Task: estimate the HSE06+SOC result for a CdZnO (25% Cd)/CdZnO (6.25% Cd) heterostructure grown on ZnO(0001) (remark: this method failed a lab check: barrier for holes).
Answer: band offset VBM(Cd0.25Zn0.75O) − VBM(Cd0.0625Zn0.9375O) 0.0302 eV

Task: estimate the r2SCAN+rVV10 result for the tetragonal Hf3Te2 (001)/fcc Cu (100) interface.
Answer: work of interfacial separation 1.02 J/m2, shortest nearest-neighbor distance across the interface 2.69 Å and contact potential difference V_CPD -0.590 eV

Task: estimate the r2SCAN meta-GGA result for a (211)-oriented surface of Nd2ScSi2 (No. 127).
Answer: specific surface energy 1.26 J/m2

Task: estimate the r2SCAN+rVV10 result for the fcc Cu (100)/cubic LiBr (100) interface.
Answer: shortest nearest-neighbor distance across the interface 2.80 Å and interfacial dipole shift 0.688 eV

Task: estimate the r2SCAN+rVV10 result for the fcc Pd (100)/cubic LaAlO3 (110) interface, fit 3.
Answer: shortest nearest-neighbor distance across the interface 2.02 Å and interfacial dipole shift 0.661 eV

Q: What does r2SCAN+rVV10 give for monolayer Bi2Se3 on Td-WTe2?
A: The unrelaxed work of separation W_sep is 0.268 J/m2, the height of the monolayer above the substrate surface is 3.21 Å, the work function Φ of the contact is 4.74 eV and the E_vac(with sheet) − E_vac(without sheet) is 0.199 eV.

Q: What does r2SCAN+rVV10 with HSE06 band edges give for anti-ThCr2Si2-type Gd2BiO2 (001) on cubic ZnGa2O4 (100) (remark: this method failed a lab check: a barrier's change between two metals on one substrate; 4f levels left out)?
A: The Schottky barrier height for electrons is 0.215 eV and the Schottky barrier height for holes is 4.20 eV.

Q: What does r2SCAN+rVV10 give for the cubic TiPtGe (100)/cubic InP (100) interface, fit 2?
A: The shortest nearest-neighbor distance across the interface is 2.47 Å and the interfacial dipole shift is -1.75 eV.

Task: estimate the r2SCAN+rVV10 with HSE06 band edges result for the trigonal SrMg2N2 (10-11)/tetragonal PtS (101) interface.
Answer: band offset VBM(SrMg2N2) − VBM(PtS) 0.184 eV and band offset CBM(SrMg2N2) − CBM(PtS) 1.56 eV

Task: estimate the r2SCAN+rVV10 result for the antifluorite Mg2Si (110)/tetragonal CuGaS2 (110) interface.
Answer: work of interfacial separation 1.01 J/m2, shortest nearest-neighbor distance across the interface 2.28 Å and interfacial dipole shift -0.808 eV

Q: What does r2SCAN+rVV10 give for the fcc Cu (111)/orthorhombic PtF4 (110) interface (remark: this method failed a lab check: work of separation)?
A: The work of interfacial separation is 1.13 J/m2.

Task: estimate the r2SCAN+rVV10 result for the rutile IrO2 (110)/L-Mg2NF (001) interface.
Answer: shortest nearest-neighbor distance across the interface 1.87 Å and interfacial dipole shift 2.19 eV

Task: estimate the r2SCAN+rVV10 result for bilayer Na2Pt(OH)6 (remark: this method failed a lab check: normal stiffness).
Answer: interfacial normal stiffness 169 GPa/nm

Task: estimate the r2SCAN+rVV10 with HSE06 band edges result for the cubic BeSe (100)/cubic SrMnO3 (100) interface.
Answer: band offset VBM(BeSe) − VBM(SrMnO3) 0.790 eV and band offset CBM(BeSe) − CBM(SrMnO3) 2.17 eV

Q: What does r2SCAN+rVV10 give for the tetragonal KrF2 (101)/trigonal CaZn2P2 (10-11) interface?
A: The work of interfacial separation is 5.40 J/m2, the shortest nearest-neighbor distance across the interface is 1.60 Å and the interfacial dipole shift is 4.49 eV.

Q: What does r2SCAN+rVV10 give for the trigonal Ho2O2Se (0001)/hexagonal WSe2 (0001) interface?
A: The work of interfacial separation is 0.374 J/m2, the shortest nearest-neighbor distance across the interface is 3.19 Å and the interfacial dipole shift is 0.138 eV.